Compound, Space group, Theory, Result
C12H17NO4, C2/c, r2SCAN+rVV10, formation energy relative to the convex hull 145 meV/atom; cohesion energy 4.70 eV atom⁻¹; calculated density 1.36 g/cm3
Cs2Rb2OCl2, I4/mmm, r2SCAN+rVV10, Vzz(Cs) -16.9 ×10²¹ V/m²; ηQ(Cs) 0.00; size of the Cs NMR quadrupolar coupling CQ 1.40 MHz; highest NQR transition frequency for Cs 0.300 MHz; Vzz(Rb) -19.3 ×10²¹ V/m²; ηQ(Rb) 0.24
CsMo4O4(P3O10)(P2O7)2, P-1, HSE06, theoretical bandgap energy 3.23 eV
Li3AmBr6, C2, r2SCAN+rVV10, valence-band effective DOS at 300 K 1.1e+20 cm^-3; energy separation to the next valence band of the same spin 0.01 eV; energy offset to the valence-band maximum of the other spin channel 0.98 eV